DFT-LDA run on rhombohedral In6GaAs7 [#146] finished: volume = 27 Å³ per atom
PET-MAD-S 1.6 (machine-learned potential) run on Mg2Pb5S5Se2 [Cm], -2% uniaxial strain along [010] finished: volume = 25 Å³ per atom
r2SCAN meta-GGA run on orthorhombic TlPbBr3 [#62] finished: volume = 34 Å³ per atom
DFT (PBEsol) run on Hf2ZrPd4Ge2Si2 [Immm] finished: volume = 16 Å³ per atom